Simulation summary

Crystal & Space group & Theory & Result \\
\hline
W4Fe5B6 & P4/mbm & r²SCAN & compression modulus 280 GPa \\
Ca4IrIn & C2/c & r²SCAN & ρ_calc 4.39 g/cm³; energy relative to competing phases -9 meV atom⁻¹; cohesive energy of the solid 3.41 eV/atom; electronic DOS g(EF) 0.39 per eV per atom \\
BeB4S7 & C2 & r²SCAN & electronic contribution to the dielectric constant from r2SCAN 6.47 \\
Be2Si3CN4 & I-4m2 & HSE & net spin moment 0.0 μB/atom \\